First-principles data

PBEsol run on BaAgAl in P4/nmm, on the lattice of BaAgSn finished: product of resistivity and electron mean free path along the c direction = 34.52 10⁻¹⁶ Ω m²
r2SCAN run on Mg2HfPt3 in P4/mmm, #123 finished: product of resistivity and electron mean free path along the c direction = 37.40 10⁻¹⁶ Ω m²
PBEsol run on Cd5Zn in P-6m2, on the lattice of Mg5Zn finished: product of resistivity and electron mean free path along the c direction = 7.755 10⁻¹⁶ Ω m²
r2SCAN run on Ag4CuIn in P3m1 finished: product of resistivity and electron mean free path along the c direction = 11.89 10⁻¹⁶ Ω m²
PBEsol run on Ti2Si in P4/nmm, #129 finished: product of resistivity and electron mean free path along the c direction = 16.74 10⁻¹⁶ Ω m², E − E(P-62m) = 49.34 meV per atom
r2SCAN run on Au2AgSb2Sn in P-4m2, #115 finished: product of resistivity and electron mean free path along the c direction = 15.51 10⁻¹⁶ Ω m²
r2SCAN run on Cd2AuZn3 in R-3m, #166 finished: product of resistivity and electron mean free path along the c direction = 16.58 10⁻¹⁶ Ω m²
r2SCAN run on SrCaRu2Ge2 in P4mm, #99 finished: product of resistivity and electron mean free path along the c direction = 154.0 10⁻¹⁶ Ω m²